Formula & Symmetry & Theory & Result \\
\hline
TlLaCu2F8 & I422 & r²SCAN & basal-plane hole effective mass 11 m_0; effective mass of holes in the c direction 4.5 m_0 \\
C₁₃H₁₀FNO₄S & Pc, No. 7 & r2SCAN+rVV10 & hole effective mass along the a axis 1.7 m_0; b-axis hole effective mass 10 m_0; effective mass of holes in the c direction 22 m_0 \\
ordered SnTe₀.₇₅S₀.₂₅ & Pmn2₁, No. 31 & r2SCAN+rVV10 & hole effective mass along the a axis 0.24 m_0; effective mass of holes in the c direction 0.29 m_0; b-axis hole effective mass 0.36 m_0 \\
Tl₄CdI₆ & P4/mnc, No. 128 & r2SCAN+rVV10 & basal-plane hole effective mass 0.76 m_0; effective mass of holes in the c direction 0.47 m_0 \\
Li₃Tb₂YSe₆ & C2/m, No. 12 & r²SCAN & hole effective mass perpendicular to the ab plane 0.35 m_0; hole effective mass along the a axis 1.9 m_0; b-axis hole effective mass 1.9 m_0 \\
Ba₂Mn₂TiSi₂O₉(PO₄) & P-1, No. 2 & r2SCAN+U & hole mass 2° off the a-axis 5.2 m_0; effective hole mass along a direction 2 degrees from the crystallographic b axis 6.8 m_0 \\
CsNdCdTe₃ & Cmcm, No. 63 & r2SCAN+rVV10 & hole effective mass along the a axis 0.21 m_0; effective mass of holes in the c direction 1.6 m_0; b-axis hole effective mass 1.9 m_0 \\
HgCd₂Se₂S & Cmc2₁, No. 36 & r2SCAN+rVV10 & b-axis hole effective mass 0.86 m_0; hole effective mass along the a axis 1.1 m_0; effective mass of holes in the c direction 1.3 m_0 \\
LiMn(HPO4)2 & P21212 & r2SCAN+U & b-axis hole effective mass 1.7 m_0; hole effective mass along the a axis 1.8 m_0; effective mass of holes in the c direction 3.8 m_0 \\
DyAg(C2O4)(SO4)·H2O & C2/m & r2SCAN+rVV10 & b-axis hole effective mass 1.8 m_0; hole band mass in a direction inclined at 6° to [001] 3.1 m_0; hole effective mass at 6° from the normal to the bc plane 17 m_0 \\
Rb₂KInBr₄ & P2/m, No. 10 & r2SCAN+rVV10 & effective mass of holes in the c direction 2.9 m_0; b-axis hole effective mass 4.2 m_0; m_h* (⊥ bc plane) 7.8 m_0 \\
CsNa₂GdBr₆ & R3, No. 146 & r2SCAN+rVV10 & basal-plane hole effective mass 2.4 m_0; effective mass of holes in the c direction 18 m_0 \\